Calculated properties

With r2SCAN+rVV10, we obtain for TlBeF3 (P21/m) a computed band gap of 4.1 eV.
With r2SCAN+rVV10, we obtain for U₂O₃Cl₄ (No. 12) a computed band gap of 1.2 eV.
With HSE06, we obtain for mercury(II) sulfide (No. 62) a computed band gap of 2.4 eV. When HgS (red, P3121) is measured, the band gap is 2.07 eV.
Calculations on lutetium oxide bromide (No. 129) with HSE06 yield a computed band gap of 5.7 eV.
With HSE06, we obtain for Mn₂PN₃ (No. 36) a computed band gap of 3.6 eV.
With r2SCAN, we obtain for RbNaPtAs₂ (No. 63) a computed band gap of 1.1 eV.
Calculations on K₂AgTeI (No. 166) with r2SCAN+rVV10 yield a computed band gap of 1.2 eV.
Calculations on CsCdAs (Cmcm) with r2SCAN+rVV10 yield a computed band gap of 0.6 eV.
Calculations on SrCuMn₂O₆ (No. 65) with r2SCAN+U yield a computed band gap of 0.1 eV.
With r2SCAN, we obtain for MoReN (P3m1) a computed band gap of 0.0 eV.
With DD-r2SCANH, we obtain for Mg(PO₂F₂)₂·2H₂O (No. 2) a computed band gap of 10.9 eV.
With r2SCAN, we obtain for dirubidium peroxide (No. 141) a computed band gap of 0.6 eV.
Calculations on NaBeBP2 (I-4m2) with HSE06 yield a computed band gap of 1.0 eV.
With HSE06, we obtain for Cu2BeS2 (C222) a computed band gap of 1.5 eV.
Calculations on Sb2Te2O11 (C2/c) with HSE06 yield a computed band gap of 2.5 eV.
Calculations on double perovskite La₂MgSnO₆ with an optimally tuned hybrid with spin-orbit coupling yield a computed band gap of 6.4 eV.